DFT results

L12 PtNi3 (111), thickness t = 8.3 Å by LDA (remark: doubtful: it includes the strain energy of another functional's geometry) => surface energy 2.5 J/m2
VO2(R), (001) facet, thickness t = 4.3 Å by PET-OMat-S (machine-learned potential) => surface energy 1.7 J/m2
Sn3STe2 (10-10) (P-3m1), thickness t = 7.5 Å by MACE-MPA-0 (machine-learned potential) => surface energy 0.2 J/m2
L11 PtAg (10-10), thickness t = 6.5 Å by PET-MAD-S 1.6 (machine-learned potential) => surface energy 1.5 J/m2
Li5In4 (11-20) (P-3m1), thickness t = 7.1 Å by r2SCAN (remark: doubtful: it includes the strain energy of another functional's geometry) => surface energy 0.7 J/m2
CoNiGeSi (001) (P21/m), thickness t = 5.9 Å by PBEsol => surface energy 1.9 J/m2
CoCu (11-20) (P-6m2), thickness t = 7.4 Å by PBEsol => surface energy 2.3 J/m2
ordered Mg0.8Cd0.2Se (11-20) (R3m), thickness t = 8.5 Å by LAK (remark: doubtful: it includes the strain energy of another functional's geometry) => surface energy 0.5 J/m2
BiSb (11-20) (R3m), thickness t = 11.2 Å by PET-OMAD-S (machine-learned potential) => surface energy 0.6 J/m2
zinc-blende CdSe (F-43m), (110) surface, 6.6 Å film by PBE => surface energy 0.3 J/m2
PdSe2 (Pa-3), (001) surface, 9.3 Å film by PET-OMat-S (machine-learned potential) => surface energy 0.2 J/m2
bcc Fe (110) (Im-3m), thickness t = 8.0 Å by PBE => surface energy 2.5 J/m2 [observed: Fe (Im-3m): mean surface energy 2 J/m²]